Calculated properties

* MgHfRh4Zn2 (P4/mmm), neutral Hf-on-Rh antisite defect, 32-atom supercell: PBEsol mean outward shift of the defect site's first shell of neighbours 0.139 Å, largest shift of a host atom 0.216 Å
* Na2LiTlCl6 (R3), neutral Na-on-Tl antisite defect, relative to the pure elements, supercell of 40 atoms: optB88-vdW (remark: doubtful: it includes the strain energy of another functional's geometry) defect formation energy 1.07 eV
* WP2 (Cmc2_1), Ge substituting for W, 1/12 substitution: r2SCAN density of states within about 0.4 eV of the Fermi level 0.237 states/eV per atom
* Mg3BN3 (P4/mmm), neutral missing B atom, 56-atom supercell: PBEsol0 (remark: doubtful) calculated widest gap near the Fermi level 0.926 eV
* Ba2SrWO6 (010) surface (C2/m), d_slab = 9.0 Å: PET-OMAD-S (machine-learned potential) surface energy 0.96 J/m2
* CaCu3Ir4O12 (Im-3), Fe substituting for Cu, 1 in 6: PBEsol (remark: doubtful: the average over energy may be far from the value at the Fermi level itself, and can even change the other way) density of states within about 0.4 eV of the Fermi level 0.706 states/eV per atom
* SrNiGe2 (P2/m): HSE06 density of states within about 0.4 eV of the Fermi level 0.360 states/eV per atom
* Mg4Ag5Bi (P4/mmm), (110) surface, 7.1 Å film: HSE06 work function 3.95 eV
* Bi2Si3O9 (P6_3/m), W substituting for Si, 1/6 substitution: HSE06 (remark: doubtful: two programs disagree under PBEsol) largest spin moment on one atom 0.956 μB
* Ru16SiGe (C2/m): r2SCAN energy of formation 0.04 eV/atom
* PbC2N2S2 (C2/c), neutral missing C atom, relative to the pure elements, supercell of 28 atoms: PBEsol defect formation energy 1.64 eV
* Ru2Rh3Co5 (P3m1), Ni substituting for Ru (site 2 of 2), x_Ni = 16.7%: PBEsol density of states within about 0.4 eV of the Fermi level 1.208 states/eV per atom, spin polarisation near the Fermi level -9.10 %, net spin moment of the cell 26.38 μB, largest spin moment on one atom 1.774 μB
* CoPt2 (001) surface (Cmcm), d_slab = 9.5 Å: LDA density of states within about 0.2 eV of the Fermi level 1.328 states/eV per atom, spin polarisation near the Fermi level -44.06 %, largest spin moment on one atom 1.878 μB
* TaNbWMo (110) surface (P4mm), d_slab = 4.5 Å: r2SCAN density of states within about 0.2 eV of the Fermi level 1.326 states/eV per atom
* Co4PdNi (11-20) surface (P-6m2), d_slab = 7.6 Å: HSE06 density of states within about 0.2 eV of the Fermi level 0.225 states/eV per atom, spin polarisation near the Fermi level -0.76 %, largest spin moment on one atom 2.198 μB
* YInSe2 (R-3m): revTPSS calculated widest gap near the Fermi level 0.761 eV, calculated gap between filled and empty levels 0.761 eV